Calculated properties

initially bare monoclinic HfO2(-111), then modified (added HCl: 3.1 per nm²), recoil ejection of HfCl from the surface, kick along the outward normal to the group HfCl as a whole, which has 5 Hf-O bonds to the surface and whose Hf lies 2.47 Å below the highest atom, 1.31 nm² cell at 0 K, one trajectory after a recoil of 25.35 eV, the departing fragment being the kicked atoms with any ligands that hung on them, less any that have broken away
functional: r2SCAN molecular dynamics
maximum decelerating force on the outgoing fragment: 7.39 eV/Å
rise of the departing fragment at the greatest force: 2.04 angstrom